## gas-phase electron-impact dissociative ionization MoH2Cl2 + e⁻ → Cl⁺ + MoH2Cl + 2e⁻
B2GP-PLYP-D3(BJ)//ωB97X-D3(BJ) results
remark: not checked against measurements
reaction threshold energy from thermochemistry at 0 K: 16.92 eV

## the gas-phase dissociative electron attachment e⁻ + BH2(NEt2) → BH(NEt2) + H⁻
B2GP-PLYP-D3(BJ)//ωB97X-D3(BJ) results
remark: not checked against measurements
reaction threshold energy from thermochemistry at 0 K: 3.94 eV

## a-Ta2O5 slab with 4.7 surface OH per nm², reaction Mo(cht)(CO)3 → Mo(cht)(CO)2* + CO (Mo(cht)(CO)3 = tricarbonyl(cycloheptatriene)molybdenum), 1.27 nm² supercell, gas pressure 10 Pa
transition-state theory on rev-vdW-DF2//r²SCAN+rVV10 results
remark: this method missed its lab check on sticking probabilities; one patch of a glass that a learned potential made; other bonds change too; the slab has a lower form
Arrhenius Ea of the reaction from the adsorbed state at 250 °C: 1.64 eV
log10 of the forward rate constant from the adsorbed state (s⁻¹) at 250 °C: -3.8
log10 of the rate constant of the reverse reaction in s⁻¹ at 250 °C: 5.9
log10 of the reactive uptake coefficient at 250 °C: -11.8

## a-HfO2 slab with 6.7 surface OH per nm², reaction [C4H9O3P]H* + HfI4 → [C4H9O3P]HfI3* + HI at a full inhibitor layer of butylphosphonic acid (bound by BuPO3H2 + OH* → PC4H10O3* + H2O; 3.3 per nm²), less one molecule per cell,, 1.19 nm² periodic slab model
rev-vdW-DF2//r²SCAN+rVV10 results
remark: not checked against measurements; one patch of a glass that a learned potential made
saddle-point energy relative to the isolated reactants: -0.39 eV
activation barrier from the adsorbed state: 0.88 eV
energy change of reaction from isolated reactants to adsorbed products: -1.69 eV
E(separated products) − E(separated reactants): -1.00 eV

## gaseous GeMe(NH2)2, name: diamido(methyl)germanium
ωB97M-V without VV10//ωB97X-D3(BJ) results
dipole moment μ: 1.22 D

## the gas-phase reaction SeH(NHtBu) → SeH(NH2) + Me2C=CH2
r²SCAN-D4//PBE0-D3(BJ) results
remark: not checked against measurements
heat of reaction at 298 K (ΔH, negative if exothermic): 75.0 kJ/mol

## Si3N4 on GaN(1-100), N atom (bonded to 2 Si at 1.69 to 1.72 Å and 1 Ga at 1.91 Å; 0.9 Å into the amorphous Si3N4 from the interface) in a stack
HSE06 results
remark: one small model of the interface
ground-state IAO charge of N: -1.06 e

## breakdown of CH3CCHCCH2 already adsorbed on Al/Rh-terminated RhAl(110) into CH3CCH* and CH2C*
harmonic transition-state theory on RPBE//rev-vdW-DF2 results
remark: the barrier may be too low, as DFT didn't follow the whole path
log10 of the forward rate constant in s⁻¹ at 200 °C: 1.5
log10 of the forward rate constant in s⁻¹ at 300 °C: 3.6
log10 of the forward rate constant in s⁻¹ at 400 °C: 5.1
log₁₀(k_−1/s⁻¹), reverse step, per site with θ = 1 for each reacting adsorbate, T = 300 °C: 2.8